Calculated properties

Compound, Symmetry, Case, Method, Remark, Fermi contact term for ⁶⁹Ga [MHz], "b(⁶⁹Ga) (axial hf term, A∥ = a + 2b) [MHz]"
wurtzite GaN, P63mc, "Fe on Ga's site next to In on Ga's site, charge +1, spin 2, about Cs symmetry, nucleus: Ga with 4 N at 1.93 to 1.99 Å, 3.24 Å from the atom with the most spin, mean of 2 alike", DD-PBE0 on HSE06 geometries, the isotropic part lacks core polarization, 12.3, 1.01
beta-Ga2O3, -, "defect pair of a substitutional Mg impurity at the Ga site and a substitutional Zn impurity at the Ga site, charge -1, spin 1/2, on the Ga site with 4 O at a mean 1.84 Å and the Ga site with 6 O at a mean 2.00 Å, about C1 symmetry, nucleus: Ga with 4 O at 1.83 to 1.87 Å, 3.36 Å from the atom with the most spin", r2SCAN on HSE06 geometries, the isotropic part lacks core polarization; in a test radical the isotropic part was over 25% off the all-electron value, -19.6, 0.57
zinc-blende GaP, F-43m, "vacancy of Ga next to interstitial H, charge 0, spin 1, about C3v symmetry, nucleus: Ga with 4 P at 2.36 Å, 4.6 Å from the atom with the most spin, mean of 3 alike", HSE06, the isotropic part lacks core polarization, -5.32, -0.14
zinc-blende GaAs, F-43m, "As on Ga's site next to Be on Ga's site, charge 0, spin 1/2, about Cs symmetry, nucleus: Ga with 4 As at 2.45 to 2.46 Å, 14.16 Å from the atom with the most spin", r2SCAN on HSE06 geometries, the isotropic part lacks core polarization; in a test radical the isotropic part was over 25% off the all-electron value, 34.8, -0.49